DFT results

| Formula | Symmetry | System | Method | Result |
|---|---|---|---|---|
| NbV₃C₄ | #221 | - | r2SCAN | density of states within about 0.2 eV of the Fermi level 0.536 states/eV per atom; shear modulus (Hill average) 223.4 GPa; Young's modulus (Hill average) 541.0 GPa; elastic constant C11 662.5 GPa; elastic constant C12 136.5 GPa; elastic constant C44 200.3 GPa |
| Nb3Sc2Zn | P4/mmm | - | r2SCAN | formation energy 0.08 eV/atom |
| LaAgTe₂ | #113 | - | r²SCANh | calculated band gap 1.77 eV |
| Cs₂KPdCl₅F | #8 | - | r2SCAN | density 3.482 g/cm³; mean distance to the nearest neighbour 2.542 Å; lattice constant a 9.785 Å; lattice constant b 11.10 Å; lattice constant c 7.136 Å; β of the conventional cell 131.6 ° |
| La₃Ga₂ | #139 | +3% biaxial strain parallel to (001) | PBEsol | volume 26.7 Å³/atom |
| SrCo₂GeP | #107 | - | r2SCAN | resistivity times mean free path, ρλ (along c) 28.45 10⁻¹⁶ Ω m² |
| Co4Al3Ge | P4/mmm | -3% biaxial strain in the (001) plane | PBEsol+SOC | calculated band gap 0.00 eV |
| V₂AuC | #160 | - | PBEsol | density of states within about 0.2 eV of the Fermi level 0.616 states/eV per atom; mean Fermi velocity 3.061 10⁵ m/s; shear modulus (Hill average) 94.51 GPa; Young's modulus (Hill average) 246.8 GPa; elastic constant C11 361.3 GPa; elastic constant C12 127.7 GPa |